Task: estimate the DFT (LDA) result for a Pt atom occupying a Fe lattice site in cubic TiFe (space group Pm-3m) (1 in 16) (remark: doubtful).
Answer: electronic DOS in a window of about ±0.4 eV centered on the Fermi energy 0.538 states/eV per atom

Task: estimate the DFT-PBEsol result for wurtzite boron phosphide (remark: doubtful).
Answer: ε(0) 9
In the lab, BP (cubic, F-43m) shows a static permittivity of 11 (298 K).

Q: What does DFT-r2SCAN give for rhombohedral NaLiBi2O6 (space group R32)?
A: The volume per atom is 13 Å³ per atom.

Task: estimate the DFT-PBE result for a Cd atom occupying a Ni lattice site in rhombohedral nickel oxide (space group R-3m) (1 in 14).
Answer: total spin moment ms of the cell 2 μ_B and maximum spin magnetic moment on a single atom 1.377 μ_B